Calculated properties

crystal, symmetry, case, functional, remark, surface energy per unit area [J/m^2]
MgBeSn2P4, I-4, (100) slab, r2SCAN+rVV10, -, 1.07
LaPd5, P6/mmm, (11-21) slab, r2SCAN, -, 1.40
TbCuAsH, P4/nmm, (113) surface, r2SCAN, -, 1.11
WSi, P213, (110) surface, r2SCAN, -, 2.34
TlTiSbO6, P312, (0001) slab, r2SCAN+U+rVV10, may be polar, 1.76
μ-Nb6Co7, R-3m, (01-12) surface, r2SCAN+rVV10, -, 3.02
CsCl-type LaAg, Pm-3m, (321) surface, r2SCAN, -, 0.87
V3N2, R-3c, (11-23) surface, r2SCAN, -, 2.23
Rb2WO4 (rubidium tungstate), Pnma, (013) slab, r2SCAN, -, 0.25
SrCuO2(O2), P-1, (100) slab, r2SCAN+U, -, 0.47
TlNb6Te3S5, P-6, (12-31) slab, r2SCAN+rVV10, -, 1.02
Zn3ScAlO6, R3m, (01-12) slab, r2SCAN, may be polar, 1.52
YGe3, Cmcm, (010) slab, r2SCAN, -, 0.94
ScVO4, Cmcm, (112) surface, r2SCAN, -, 0.65
Ni2PtGa, P4/mmm, (221) surface, r2SCAN, -, 1.81
CsPrMnTe3, Cmcm, (130) surface, r2SCAN+rVV10, -, 0.38
Ni3Sn7, Im-3m, "(100) slab, spin-restricted", r2SCAN, -, 0.32
SnSb3, R-3m, (10-14) slab, r2SCAN+rVV10, -, 0.44
Ba3O2Cl, C2/m, (40-1) slab, r2SCAN, -, 0.24
La2PdSe3, Pnma, (101) surface, r2SCAN+rVV10, -, 0.69
Ag5Zn4Al, P4/mmm, (105) slab, r2SCAN, -, 0.95
MgTi2O4, Cmcm, (131) slab, r2SCAN+rVV10, -, 1.66
ZnBeO2, I-42d, (103) slab, r2SCAN, -, 1.60
LuBiO3, R3c, (11-20) slab, r2SCAN+rVV10, -, 1.17